{"formula": "MgHfNi4", "sg": "F-43m", "xc": "r2SCAN meta-GGA", "electronic density of states N(EF) with SO coupling [per eV per atom]": 0.66, "binding energy per atom relative to free atoms (SOC included) [eV per atom]": 4.71}
{"formula": "Mn", "sg": "P4132", "xc": "r2SCAN meta-GGA", "average Mn Bader charge [e]": 0.00}
{"formula": "Y2Ir3Ge4", "sg": "Cmce", "xc": "r2SCAN meta-GGA", "C_abs/V of a small sphere in water (400–700 nm) [μm²/μm³]": 15, "C_abs/V of a small sphere in water (700–1350 nm) [μm²/μm³]": 5.7}
{"formula": "AgCuIn2Te4", "sg": "I-4", "xc": "GW (G0W0@r2SCAN)", "Z(VBM)": 0.71, "Z(CBM)": 0.75}
{"formula": "K2ZnGeO4", "sg": "Pca21", "xc": "r2SCAN meta-GGA", "calculated bandgap energy [eV]": 3.63}
{"formula": "Ba4SbAsCl2", "sg": "P2/m", "xc": "r2SCAN+rVV10 shifted to the HSE06 gap", "b-axis refractive index at 589 nm": 2.65, "index of refraction at 589 nm for light polarized 3° from the c-axis": 2.77, "index of refraction at 589 nm approximately perpendicular to the bc-plane": 2.87}
{"formula": "Cs2NaTlAs2", "sg": "Ibam", "xc": "r2SCAN+rVV10", "mean atomic volume [Å3/atom]": 33.5}
{"formula": "FeCoSn4", "sg": "I422", "xc": "r2SCAN meta-GGA", "net spin moment [Bohr magnetons per atom]": 0.00}
{"formula": "La6Ag5Sb", "sg": "Immm", "xc": "r2SCAN meta-GGA", "La-site μ_spin magnitude (incl. SOC) [μ_B]": 0.14, "net spin magnetic moment including spin–orbit interaction [μB per formula unit]": 1.90}
{"formula": "Na2CaNpTe4", "sg": "P2/m", "xc": "r2SCAN+rVV10", "effective electron mass at 15° to the a direction [m_e]": 2.0, "electron mass parallel to the b-axis [m_e]": 3.2, "electron effective mass at 15° from the normal to the ab plane [m_e]": 4.2}
{"formula": "BaAg2HfF8", "sg": "P2/m", "xc": "r2SCAN meta-GGA", "calculated bandgap energy [eV]": 2.84}
{"formula": "LaYCo", "sg": "P21/m", "xc": "r2SCAN meta-GGA", "net spin moment [Bohr magnetons per atom]": 0.00}